Simulation summary

Within HSE, an O vacancy holding one H (charge 0; as H on metal; the missing O was bonded to 1 In, 1 Ga and 1 Zn; nearest metals Ga at 2.1 Å, Zn at 2.2 Å, In at 2.5 Å, Zn at 3.0 Å and Zn at 3.5 Å) in a-InGaZnO (In:Ga:Zn = 4:2:3) (remark: not checked against measurements; a learned potential made the glass; a separate and much higher structure than the next lower charge's; it may ionize in a larger cell) is found to have an excess energy over the mean of the next higher and next lower charge states (positive means never the ground state) of 1.70 eV.

An O vacancy (charge +1; the missing O was bonded to 2 Ga and 2 Zn; nearest metals Ga at 1.8 Å, Zn at 2.2 Å, Zn at 2.4 Å, Ga at 3.0 Å and Zn at 3.1 Å) in a-InGaZnO (In:Ga:Zn = 1:3:6) was studied in HSE (remark: not checked against measurements; a learned potential made the glass; it may ionize in a larger cell), where its excess energy over the mean of the next higher and next lower charge states (positive means never the ground state) equals 1.21 eV.

Within HSE, interstitial H (charge 0; as H on metal; nearest metals Zn at 1.8 Å, Ga at 2.2 Å, Zn at 2.4 Å, Zn at 2.6 Å and Ga at 2.7 Å) in a-InGaZnO₄ cooled at a rate of 3 × 10¹² K/s (remark: not checked against measurements; a learned potential made the glass) is found to have an energy relative to the mean of the two neighbouring charge states, positive if this form is never stable, counting only the hydride at -1 of 2.01 eV.

Within HSE, an O vacancy holding one H (charge 0; as H on metal; the missing O was bonded to 2 Ga and 1 Zn; nearest metals Ga at 1.8 Å, Ga at 1.8 Å, Zn at 2.2 Å, Ga at 3.0 Å and Zn at 3.1 Å) in gallium zinc oxide (amorphous, 2 Ga per 1 Zn) (remark: not checked against measurements; a learned potential made the glass) is found to have an excess energy over the mean of the next higher and next lower charge states (positive means never the ground state) of 0.80 eV.

An O vacancy with one H 3.3 Å away (charge 0; as H on metal; the missing O was bonded to 3 Ga; the metals nearest to the vacant site are Ga at 1.4 Å, Ga at 1.8 Å, Ga at 2.2 Å, Ga at 3.2 Å and Ga at 3.6 Å) in amorphous In-Ga oxide (In:Ga = 1:5) was studied in HSE (remark: not checked against measurements; a learned potential made the glass), where its excess energy over the mean of the next higher and next lower charge states (positive means never the ground state) equals 1.52 eV.

Within HSE, interstitial H (charge 0; as H on metal; nearest metals Zn at 1.7 Å, Zn at 1.8 Å, Zn at 2.5 Å, Zn at 2.8 Å and Zn at 2.8 Å) in indium zinc oxide (amorphous, 1 In per 3 Zn) (remark: not checked against measurements; a learned potential made the glass; the structure isn't a minimum in HSE06) is found to have an energy relative to the mean of the two neighbouring charge states, positive if this form is never stable, counting only the hydride at -1 of 2.17 eV.

An O vacancy holding one H (charge 0; as H on metal; the missing O was bonded to 2 In and 1 Ga; nearest metals Ga at 1.6 Å, In at 1.7 Å, Ga at 3.3 Å, In at 3.4 Å and Zn at 3.5 Å) in a-InGaZnO (In:Ga:Zn = 2:1:2) was studied in HSE (remark: not checked against measurements; a learned potential made the glass; it may ionize in a larger cell), where its excess energy over the mean of the next higher and next lower charge states (positive means never the ground state) equals 1.13 eV.

Within HSE, interstitial H (charge 0; as H on metal; nearest metals Zn at 1.8 Å, Ga at 2.5 Å, Ga at 2.9 Å, Ga at 3.0 Å and Ga at 3.1 Å) in amorphous In-Ga-Zn oxide (In:Ga:Zn = 1:2:1) (remark: not checked against measurements; a learned potential made the glass) is found to have an energy relative to the mean of the two neighbouring charge states, positive if this form is never stable, counting only the hydride at -1 of 2.22 eV.

An O vacancy holding one H (charge 0; as H on metal; the missing O was bonded to 2 In and 1 Ga; nearest metals Ga at 1.8 Å, In at 2.4 Å, In at 2.5 Å, Ga at 3.1 Å and Zn at 3.2 Å) in a-InGaZnO (In:Ga:Zn = 3:1:2) was studied in HSE (remark: not checked against measurements; a learned potential made the glass; it may ionize in a larger cell), where its excess energy over the mean of the next higher and next lower charge states (positive means never the ground state) equals 1.19 eV.

Within HSE, an O vacancy holding one H (charge 0; as H on metal; the missing O was bonded to 1 In, 2 Ga and 1 Zn; nearest metals Ga at 1.9 Å, Zn at 2.1 Å, Ga at 2.5 Å, In at 2.7 Å and Ga at 3.3 Å) in a-InGaZnO (In:Ga:Zn = 2:3:1) (remark: not checked against measurements; a learned potential made the glass; it may ionize in a larger cell) is found to have an excess energy over the mean of the next higher and next lower charge states (positive means never the ground state) of 0.63 eV.